formula, system, theory, remark, reaction energy of the conversion [eV]
clean NiO(100), "reaction Ni* + TiF4(g) → [1 Ti in Ni's place, with 2 F adsorbed]* + NiF2(g) at a top Ni atom (originally bonded to 5 O), 1.38 nm^2 surface supercell", ωB97M-V//r2SCAN+rVV10, not checked against measurements, 1.73
clean β-Ga2O3(010) surface, "reaction Ga* + GeCl4(g) → [1 Ge in Ga's place, with 1 Cl adsorbed]* + GaCl3(g) at a top Ga atom (originally bonded to 3 O), 1.37 nm^2 surface supercell", r2SCAN+rVV10, "not checked against measurements; the surface is metastable, as it has a lower form", -1.42
bare bixbyite In2O3(111), "reaction In* + SiBr4(g) → [1 Si in In's place, with 1 Br adsorbed]* + InBr3(g) at a top In atom (originally bonded to 5 O), 1.78 nm² cell", RPBE//r2SCAN+rVV10, not checked against measurements, -2.68
clean m-HfO2(-111), "reaction Hf* + 2 BBr3(g) → [2 B in Hf's place, with 2 Br adsorbed]* + HfBr4(g) at a top Hf atom (originally bonded to 6 O), 1.31 nm^2 surface supercell", rev-vdW-DF2//r2SCAN+rVV10, not checked against measurements, -4.90
clean a-Al2O3, "reaction Al* + WF6(g) → [1 W in Al's place, with 3 F adsorbed]* + AlF3(g) at a top Al atom (originally bonded to 3 O), 1.11 nm^2 surface supercell", HSE06-D3(BJ)//r2SCAN+rVV10, not checked against measurements; one patch of a glass that a learned potential made, -3.26
clean α-Fe2O3(01-12) surface, "reaction Fe* + SiCl4(g) → [1 Si in Fe's place, with 1 Cl adsorbed]* + FeCl3(g) at a top Fe atom (originally bonded to 5 O), 1.35 nm^2 surface supercell", ωB97M-V//r2SCAN+rVV10, not checked against measurements; a state may be metastable, -1.00
bare bixbyite Sc2O3(111), "reaction Sc* + SiCl4(g) → [1 Si in Sc's place, with 1 Cl adsorbed]* + ScCl3(g) at a top Sc atom (originally bonded to 5 O), 1.67 nm² cell", HSE06-D3(BJ)//r2SCAN+rVV10, not checked against measurements, -1.03
clean m-ZrO2(-111), "reaction Zr* + TiCl4(g) → [1 Ti in Zr's place]* + ZrCl4(g) at a top Zr atom (originally bonded to 6 O), 1.33 nm^2 surface supercell", HSE06-D3(BJ)//r2SCAN+rVV10, not checked against measurements, 0.69